First-principles data

| crystal | space group | system | functional | remark | bulk elastic modulus [GPa] |
|---|---|---|---|---|---|
| rhombohedral CsRhS2 | R-3m | - | r2SCAN | - | 70 |
| tetragonal Al2LaLuO6 | P4/mmm | - | SevenNet-0 (machine-learned potential) | - | 198 |
| orthorhombic Hf2N4TiZr | Pmmm | - | r2SCAN | - | 275 |
| rhombohedral O8PbRb2Se2 | R-3m | - | SevenNet-l3i5 (machine-learned potential) | - | 33 |
| cubic PdY | Pm-3m | - | MEAM (force field) | - | 107 |
| Cs4Rb2SbP | P-6m2 | on the lattice of Cs4K2SbP | PBEsol | - | 14 |
| tetragonal Al4FeRh2 | I4/mmm | - | PBEsol | - | 171 |
| Cs5AgAs2 | R-3m | - | PBEsol | - | 16 |
| Ti6CrWFe4 | I4/mmm | - | PET-OMat-S (machine-learned potential) | - | 169 |
| Mn5Pd | P-62m | - | PBEsol | - | 292 |
| orthorhombic Al4Co2Pt | Imm2 | - | MACE-MPA-0 (machine-learned potential) | - | 125 |
| orthorhombic Ag3Cu | Pmmn | - | r2SCAN | - | 112 |
| Ga2Al5P7 | R3m | - | PET-OMat-S (machine-learned potential) | - | 80 |
| cubic BPt6Sc2 | Fm-3m | - | PET-MAD-S 1.6 (machine-learned potential) | doubtful: the cell is unstable against strain in DFT | 180 |
| tetragonal C2FeLu | P4/nmm | - | r2SCAN | - | 150 |
| tetragonal NbPdTa | P4/nmm | - | PET-OMat-S (machine-learned potential) | - | 180 |